First-principles data

As incorporated on the N sublattice neighboring a F interstitial defect in GaN (charge 0, spin 1/2, about Cs symmetry, nucleus: Ga with 3 N at 1.93 to 1.94 Å and 1 As at 2.30 Å, 2.3 Å from the atom with the most spin, mean of 2 alike) was studied in PBEsol on HSE06 geometries (remark: this charge is never the stable one), where its ⁶⁹Ga quadrupole coupling constant equals 11.2 MHz and its Voronoi atomic spin population ρ equals 0.007 electrons.